Computed values

crystal	space group	case	method	result
PbAg₃P₇	P2₁/m, monoclinic	-	DFT (r2SCAN)	magnetic moment 0.0 μB per atom
Lu2FeAl3	R-3m	(01-15) surface	DFT (r2SCAN)	surface energy 1.7 J/m²
In₅RhLa	P4/mmm, tetragonal	-	DFT (r2SCAN)	density 8.01 g/cm³; energy above competing phases -15 meV/atom; cohesive energy 3.63 eV/atom; states at Fermi level 0.33 per eV per atom
GaZn₂CuTe₄	I-4, tetragonal	-	DFT (r2SCAN)	shear modulus 27 GPa; Young's modulus 68 GPa